With r2SCAN, we obtain for KHSeO3 (P-1) a Froehlich coupling parameter of the electron polaron of 5.12, a polaron binding energy for electrons of 234 meV, a valence-band Fröhlich constant of 8.03 and a mean polar LO phonon energy of 43 meV.
Calculations on GeTaF7 (P21) with r²SCAN+rVV10 and r²SCAN yield a Froehlich coupling parameter of the electron polaron of 13.4, a valence-band Fröhlich constant of 13.0 and a mean polar LO phonon energy of 46 meV.